| crystal | symmetry | system | functional | remark | result |
|---|---|---|---|---|---|
| TiReAs2 | Pmc2_1 | - | PBEsol+DMFT | - | theoretical VBM–CBM gap 0.00 eV |
| La2CF2 | R-3m | - | rev-vdW-DF2 | doubtful: two programs disagree under rev-vdW-DF2 | electron band mass 0.58 m0 |
| Fe6PtPdAg2 | P4mm | with the lattice vectors of Fe6PtPdNi2 | PBEsol | doubtful | spin polarisation of the electronic states near the Fermi level -29.63 % |
| Ta3Cr2Mo4 | P-3m1 | under uniaxial strain of +1.5% in the [1-100] direction | r2SCAN | - | mean transverse strain ε_trans -0.516 % |
| Ba3SrMn2O6 | C2 | with the lattice vectors of Ba3SrCu2O6 | HSE06 | - | theoretical VBM–CBM gap 0.00 eV |
| AcCuF6 | R-3m | - | TASK | not the ground state | net magnetization 0.25 μB/atom |
| Co2InAg3Cu4 | Amm2 | - | PBEsol | - | atomic volume 13.7 Å³ per atom |
| InBi | P4/nmm | - | r2SCAN+D3(BJ) | doubtful | D(E) averaged from about 0.2 eV below to about 0.2 eV above EF 0.234 states/eV per atom; avg. Fermi velocity vF 6.123 10⁵ m/s |
| Pb7S5Se2 | C2/m | - | r2SCAN | doubtful | electron band mass 0.17 m0 |
| Zr5Ru4In | P4/mmm | -2.4% uniaxial strain along [100] | PET-OMAD-S (machine-learned potential) | - | strain energy per atom 7.510 meV/atom; uniaxial normal stress (compression negative) -5.689 GPa |
| Pb3HgZnS5 | R3m | - | GW (G0W0@r2SCAN) | - | theoretical VBM–CBM gap 1.01 eV |
| A15 Mo3Sn | Pm-3n | - | PBEsol | - | formation enthalpy 0.01 eV/atom |